Compound, Symmetry, System, Functional, Remark, Result, experiment
amorphous InGaZnO4, -, "In atom (bonded to 4 O; to 5 O without the defect; 2.78 Å from the defect) at an O vacancy holding one H (charge +1; as H on metal; the missing O was bonded to 2 In, 1 Ga and 1 Zn; nearest metals In at 2.0 Å, Zn at 2.1 Å, Ga at 2.2 Å, In at 2.8 Å and Zn at 3.2 Å)", LAK on r2SCAN geometries, "such values missed their lab check, which had only other elements; a learned potential made the glass; the sign means little, as η is near 1", C_Q(¹¹⁵In) 232 MHz, -
Mo, Im-3m, "under a constant hydrostatic pressure of 8 GPa, in tension along [100], other stresses relaxed, stress and strain counted from the hydrostatic state", RPBE, -, true stress at 12.5% tensile strain 29.5 GPa; true stress at 13.8% tensile strain 29.0 GPa; true stress at 15% tensile strain 27.6 GPa, -
non-crystalline HfO2 with 6.7 surface OH groups per square nanometer, -, "HfCl4 adsorbed, A = 1.19 nm² per cell", r2SCAN+rVV10, one patch of a glass that a learned potential made, "shortest hafnium–oxygen distance, from the molecule to the surface 2.13 angstrom; shortest chlorine–hafnium distance, from the molecule to the surface 2.75 angstrom; shortest chlorine–hydrogen distance, from the molecule to the surface 2.24 angstrom; largest Hf-Cl bond stretch on adsorption 9 %; Bader charge of the adsorbate -0.12 e", -
noncrystalline SiO2 surface with 4.1 OH per 100 Å², -, "etch step (*O)2SiF2 + Cl2(g) → (*O)SiClF2 + *OCl (Cl2 breaking the Si-O back bond; once the site has reacted with 1 HF), cleavage of the 1.61 Å bond of the Si initially coordinated by F at 1.57 and 1.58 Å and O at 1.61 and 1.61 Å, cell area 1.45 nm²", r2SCAN+rVV10, "one patch of a glass that a learned potential made; one site of one small amorphous model; the surface is metastable, as it has a lower form", "slab valence band maximum (VBM) including surface states, relative to vacuum, before reaction -8.37 eV; vacuum-aligned LUMO level of the starting slab -2.12 eV; Δμ_z per cell (TS − initial surface, z pointing out of the surface) -0.04 e Å", -
gas-phase reaction Al(NiPr2)3 → Al(NiPr2)2 + NiPr2, -, -, ωB97M-V//PBE0-D3(BJ), not checked against measurements, bond dissociation enthalpy (BDE) at 298 K 381.2 kJ/mol; Gibbs free energy of reaction at 298 K and 1 bar 310 kJ/mol; Gibbs free energy of reaction at 500 K and 1 bar 263 kJ/mol; Gibbs free energy of reaction at 700 K and 1 bar 217 kJ/mol, -
alpha-germanium, -, "Si interstitial, in the q = +2 charge state", DFT-HSE06, "from a small supercell, whose images affect the defect strongly", Si–Ge distance to the 4 nearest Ge neighbors 2.57 angstrom; Si–Ge bond-stretching force constant (4 nearest Ge neighbours) 3.4 eV/Å²; d(Si–Ge) for the 5th–10th nearest Ge atoms 2.90 angstrom; radial spring constant between silicon and the 5th to 10th closest germanium atoms 1.6 eV/Å², -
"N2H4 adsorbed on hydroxylated bixbyite Y2O3(111), with 3.1 bridging OH per nm²", -, "coverage 0.52 per nm², intact", r2SCAN+rVV10, -, energy cost of deforming the surface to its adsorbed geometry 0.25 eV; adsorbate contribution to the deformation energy 0.06 eV; interaction energy between the deformed adsorbate and the deformed surface -1.59 eV; non-local van der Waals contribution to the adsorption energy -0.21 eV; change in zero-point vibrational energy on adsorption 0.08 eV; ω_max of the adsorbate (harmonic) 3516 1/cm, -
monoclinic gallium oxide, -, "Bi on the Ga site, Wyckoff letter i, multiplicity 4, bonded to 6 O, mean bond length 2.00 Å", DFT-HSE06, a further charge may be stable, most positive stable charge 2 e; lowest thermodynamically stable charge state 0.00 e, -
reaction Ir(C2H4)(Cp)* → Ir(C2H4)* + (Cp)* on IrAl(110), -, -, non-spin-polarized r2SCAN+rVV10//rev-vdW-DF2 in VASP, the same calculation in rev-vdW-DF2 missed its lab check; these minima needn't be the lowest, ΔE‡_fwd relative to the local minimum adjoining the TS on the reactant side 0.812 eV; intrinsic reverse barrier from the local minimum adjoining the transition state on the product side 0.099 eV, -
butanal adsorbed on β-Si3N4(0001) with 6.0 F and 6.0 NH per nm², -, "coverage 0.67 per nm², intact", r2SCAN+rVV10, -, net QTAIM charge of the adsorbate 0.04 e; vacuum level shift ΔE_vac due to adsorption -0.68 eV, -
isolated B⁰–Sc⁰ atom pair, -, "lowest-energy electronic solution found, head-on encounter, energy as E_CM", scalar-relativistic LDA, not checked against measurements, classical turning point at 1000 eV 0.3037 angstrom; classical turning point at 3000 eV 0.179 angstrom, -
the gas-phase ion-pair formation e⁻ + InCl(NMe2)2 → InCl(NMe2)⁺ (as loosely held pieces) + NMe2⁻ + e⁻, -, -, PBE0-D3(BJ)//ωB97X-D3(BJ), not checked against measurements, thermodynamic energy threshold E_thr at 0 K 7.04 eV, -
isolated Kr⁰–Sr⁰ atom pair, -, "spin-polarized (unrestricted), lowest state found", scalar-relativistic Hartree-Fock, unlike r2SCAN's, number of excess majority-spin electrons at a distance of 1.1 Å 4, -
(100) face of bare copper, -, "ordered monolayer of the carboxylic acid C12H24O2 (R-COOH → RCOO* + ½ H2, R = undecyl), Γ = 3.94 molecules nm⁻², 1/cell", optB88-vdW on rev-vdW-DF2 geometries, not checked against measurements, reaction energy per molecule relative to the uncoated surface and gas-phase molecules (negative = favorable) -2.26 eV, -
polar orthorhombic (Pca21) Hf0.5Zr0.5O2 with La on 6.25% of the cation sites and compensating vacancies on 1.56% of the O sites, -, "(001) film at -3% biaxial strain, one quasi-random Hf15Zr15La2O63 cell, uniform polarization reversal through the tetragonal structure", r2SCAN+rVV10, this method missed its lab check; the tetragonal structure is distorted; real films switch at far lower fields, intrinsic E_c from the steepest slope of the path (forward) 20.7 MV/cm; backward intrinsic coercive field (maximum-slope estimate from the switching path) 13.9 MV/cm, -
isolated H⁰–Mg⁰ atom pair, -, "lowest electronic state located, positive if the negative end points away from Mg", scalar-relativistic r2SCAN, -, μ(R = 0.6 Å) -0.48 D; μ(R = 0.7 Å) -0.46 D; μ(R = 0.8 Å) -0.40 D; μ(R = 0.9 Å) -0.31 D; μ(R = 1 Å) -0.19 D; μ(R = 1.1 Å) -0.04 D, -
bilayer model 2 of a-HfO2 on top of a-SiO2, -, Hf atom (bonded to 7 O at 1.99 to 2.45 Å; 0.6 Å into the amorphous HfO2 from the interface) in a stack, HSE06 ΔSCF, atoms' shifts narrowly missed their lab check; one small model of the interface; the frozen core made Hf's shifts 21% too large in test molecules, ΔE_B(Hf 4f) referenced to the average line position inside the a-HfO2 layer 0.45 eV, -
gaseous cyclohexene⁺, -, "doublet, cation of: cyclohexene", ωB97X-D3(BJ), -, zero-point energy 3.930 eV, -
gas-phase ion-pair formation e⁻ + PdCp(NH2) → PdCp⁺ + NH2⁻ + e⁻, -, -, PBE0-D3(BJ)//ωB97X-D3(BJ), not checked against measurements, thermodynamic energy threshold E_thr at 0 K 8.52 eV, -
hexafluoroacetylacetone (enol) adsorbed on bare anatase TiO2(101), -, "coverage 0.86 per nm², reacted: split into C5HO2F6 (on Ti) and H (on O), 1 O-H bond opened", rev-vdW-DF2//r2SCAN+rVV10, not checked against measurements; other products may be lower, "energy of reactive adsorption from the gas phase, negative for exothermic adsorption -1.18 eV", -
"free-standing ZrO2 slab (parent phase: polar orthorhombic Pca21, orientation: (110), cation layers: 4)", -, "polar axis: c, adsorbates: none", r2SCAN on r2SCAN+rVV10 geometries, not checked against measurements, γ_surf (mean of both faces) 1.58 J m-2; E − E(bulk monoclinic P21/c) 965.8 meV per cation; energy of the parent bulk crystal relative to the bulk monoclinic (P21/c) phase 50.0 meV per cation; absolute vacuum-level difference between the two surfaces 0.00 eV, -
Si (silicon), No. 227, "(110) surface plane, 19.2 Å thick slab, relaxed (1×1) surface, cleaved between atomic layers 1.92 Å apart", DFT-r2SCAN, -, vacuum work function 5.17 eV, "Si (cubic, Fd-3m): work function 4.6 eV (300 K)"
SiH2Cl2 on fluorinated α-Al2O3(0001) with 15.3 bridging F/nm², -, "intact molecule, surface coverage 0.73 nm^-2", RPA+rSE@PBEsol//r2SCAN+rVV10, not checked against measurements, ΔE_ads (negative means binding) -0.23 eV, -
"Hf(NMe2)4 adsorbed on AlN(0001), with NH2 on three in four of the top Al atoms and NH3 on the rest", -, "coverage 1.00 per nm², intact", r2SCAN+rVV10, not checked against measurements; the slab has an unscreened polarization field, ΔE_ads (negative means binding) -0.77 eV, -